First-principles data

* ordered HgTeSe1.5S0.5 (Cm), +0.75% isotropic strain within the (001) plane: CAM-B3LYP+SOC computed min. direct gap 3.589 eV
* Ga3PAs2 (P3m1): HSE06 computed min. direct gap 1.728 eV
* MgCd4Se5 (R3m), -2.4% biaxial strain in the (0001) plane: vdW-DF-cx computed min. direct gap 0.669 eV
* delafossite AgAlO2 (R-3m), +1.5% isotropic strain within the (10-10) plane: HSE06 computed min. direct gap 4.176 eV
* Ga2AlNP2 (Imm2), (001) in-plane biaxial strain of -3%, no out-of-plane cell relaxation: HSE06 computed min. direct gap 1.052 eV
* ordered Cd0.2Hg0.2Zn0.6Te (Imm2): SCAN computed min. direct gap 0.721 eV
* Rb2ZrF4Cl2 (C2/m), on the lattice of Rb2TiF4Cl2: HSE06 computed min. direct gap 6.761 eV
* BaSeWO6 (P3): r²SCAN computed min. direct gap 3.751 eV
* SrTiF6 (R-3m): r²SCAN0 computed min. direct gap 7.873 eV
* Ca2ScTaO6 (I4/m): HSE06 computed min. direct gap 5.265 eV
* Ge2BiSbSe5 (R3m): HSE06 computed min. direct gap 0.335 eV
* MgTiO3 (C2/m): r²SCANh computed min. direct gap 5.300 eV; vs experiment: MgTiO3 (geikielite, R-3): band gap 3.7 eV
* BaMoO4 (Cmcm): DD-PBE0 computed min. direct gap 6.858 eV; vs experiment: BaMoO4 (scheelite, I41/a): optical gap 4.3 eV (powder, solid-state synthesis at 900 C, crystallite size 154 nm, UV-Vis absorption)
* ordered LiSn0.5Ge0.5S2 (I-42m): DD-r²SCANH computed min. direct gap 2.688 eV
* ordered Mg0.5Zn0.5Se (R3m), (0001) in-plane biaxial strain of -3.6%, no out-of-plane cell relaxation: GW (G0W0 from PBE) computed min. direct gap 3.160 eV
* LiTaO2 (P6_3/mmc): r²SCAN computed min. direct gap 2.133 eV